Simulation summary

| formula | symmetry | system | functional | remark | result |
|---|---|---|---|---|---|
| aqueous cleavage of the Si-O bond of Si(OH)2-O in the ring Si(OH)2O(SiH2O)4 (a cluster model of SiO2) by two HF | - | 3 further explicit waters, etchant at 1 mol/L, its parts already together, associative path | ωB97M-V/C-PCM//B3LYP-D4 | this method missed its lab check | Gibbs free energy of activation ΔG‡ at 25 °C for the greatest climb from the reactants or any previously reached minimum 60.3 kJ mol⁻¹; log10(k_Eyring/s⁻¹) per bond at 25 °C with 1 mol/L pre-associated etchant 2.2 |
| amorphous In-Ga oxide (In:Ga = 2:1) | - | O atom (of a hydroxyl; neighbours Ga at 1.98 Å (which has 5 O), Ga at 2.10 Å (5 O), In at 2.14 Å (6 O); H at 1.005 Å; 1.01 Å from the defect) at interstitial H (charge +1; as a hydroxyl; nearest metals Ga at 2.5 Å, Ga at 2.6 Å, In at 2.7 Å, In at 2.8 Å and In at 2.9 Å) | LAK with a full core hole on r2SCAN geometries | such values missed their lab check; a learned potential made the glass | O K-edge XAS onset shift vs. the same atom in the defect-free structure 2.02 eV; O K-edge absorption centroid shift relative to the same atom without the defect 1.31 eV |
| Fe-substituted wurtzite GaN (4.17% cation-site substitution) | - | stress-free, one quasi-random Ga46Fe2N48 cell, single domain | r2SCAN | not checked against measurements | second-order elastic constant C11 356 GPa; second-order elastic constant C12 133 GPa; second-order elastic constant C13 97 GPa; second-order elastic constant C33 391 GPa; second-order elastic constant C44 95 GPa |
| H interstitial in amorphous Ga-Sn-O (Ga:Sn = 1:1) | - | mean over sites | HISS | a learned potential made the glass; not checked against measurements | lowest single-step proton hopping barrier between O atoms, charge state +1 0.75 eV |
| a free-standing (010) film of 6 cation layers cut from polar orthorhombic (Pca21) HfO2 | - | polar axis c, 2×1 cell, bare, doped with 2 N for O and 1 O vacancy per 53 Å² cell, dopants in the second cation layer at the face with the higher vacuum level before doping | r2SCAN+rVV10 | this method missed its lab check; the doped film is only metastable with the dopants in the middle; includes a rearrangement of a face with the dopants in the middle | segregation energy relative to the middle of the film (negative if favorable) -0.139 eV per N |
| cubic CaO | Fm-3m | cleavage fracture on (110) planes, cut between atomic planes 1.69 Å apart, with Ca and O outermost on both sides | r2SCAN | on a k-mesh that may miss the band edges | calculated bandgap at a rigid opening displacement of 0.15 Å 4.16 eV; calculated bandgap at a rigid opening displacement of 0.3 Å 4.08 eV; calculated bandgap at a rigid opening displacement of 0.45 Å 3.97 eV; calculated bandgap at a rigid opening displacement of 0.6 Å 3.86 eV; calculated bandgap at a rigid opening displacement of 0.8 Å 3.72 eV; calculated bandgap at a rigid opening displacement of 1.05 Å 3.60 eV |
| beta-Si3N4 (0001) (clean surface) | - | F atom (in F3Si; bonded to Si; one of 2 alike) of reacted SiF4 (split into F3Si (on N and Si) and F (on Si)), coverage 0.67 per nm² | PBEsol ΔSCF on r2SCAN+rVV10 geometries | its lab check passed, but had no case like this; the surface is metastable, as it has a lower form; other products may be lower | binding energy Eb of the fluorine 1s level with respect to the vacuum level of the surface without adsorbates (calibrated to one measured line) 693.11 eV |
| initially bare Si(100), with buckled dimers (p(2×2)), then modified (added HBr: 0.8 per nm²) | - | recoil ejection of H from the surface, kick along the outward normal to the H atom, which has 1 H-Si bond to the surface and lies 0.63 Å below the highest atom, 1.18 nm² cell at 0 K, one trajectory after a recoil of 3.687 eV | r2SCAN molecular dynamics | - | H kinetic energy perpendicular to the surface at 2.14 fs 2.58 eV; H kinetic energy perpendicular to the surface at 4.96 fs 1.16 eV; H kinetic energy perpendicular to the surface at 9.22 fs 0.50 eV; H kinetic energy perpendicular to the surface at 15.28 fs 0.25 eV |
| reaction Ru(cyclo[CCHCHCHCH])* → Ru* + cyclo[CCHCHCHCH]* on Ru/Si-terminated CsCl-type RuSi(110) precovered with 14.4 Si per nm² | - | 0.97 nm² cell | harmonic transition-state theory on rev-vdW-DF2 | this method missed its lab check on clean surfaces' barriers; the surface itself rearranges; the layer rearranges into a higher form than its reference, and a lower one may exist; only an estimate, as no saddle converged | log10 of the reverse rate constant in s⁻¹ at 300 °C, per site at unit coverages -4.4 |
| tetragonal ordered AlSb0.5As0.5 | P-4m2 | C dopant on an As site (C_As), an ordered alloy, with the pure elements as reservoirs | rev-vdW-DF2 with HSE06 band edges | not checked against measurements | defect formation energy at mid-gap 1.83 eV; favoured charge state with the Fermi energy at the middle of the band gap -1 e |
| monoclinic ZrO2 | P21/c | Ti on Zr's site next to Y on Zr's site, in its lowest form at each charge | r2SCAN | not checked against measurements | relaxation volume ΔV_rel of the -1 charge state, Fermi energy at the valence band edge 2.9 Å3; relaxation volume in charge state -1 with the Fermi level at the conduction band minimum 2.8 Å3; ∂E^f/∂ε_biax, (001) plane, tensile ε > 0, q = -1, EF = VBM -12 meV/%; linear coefficient of E_f(ε) for uniaxial stress in the [100] direction, ε > 0 in tension, charge state -1, εF at the VBM -46 meV/% |
| hydroxylated (101) face of α-cristobalite SiO2 with 4.9 OH nm⁻² present as single silanols | - | band of the skeletal bend at N bonded to two C and Si (mixed with the rock of CH3 bonded to C; one mode per cell) at the reacting site after the step O-SiMe3* + SiH2(NEt2)2 → O-SiH2(NEt2)* + SiMe3(NEt2) (earlier: SiMe3(NMe2) binds at O-H and loses NMe2 as HNMe2), 1.6 nm² cell | rev-vdW-DF2 | not checked against measurements; the product may have lower forms; less sure, as it couples to atoms that were held | out-of-plane IR intensity per cell 15 km/mol |